PET-OMAD, anharmonic (SCPH), static frequency at 300 K (on a structure that the potential relaxed and DFT didn't) gives TlSrIO6 [P-6c2] (temperature: 300) a lowest static optical phonon frequency at Γ (SCPH, ML potential, 300 K) of 39 cm-1.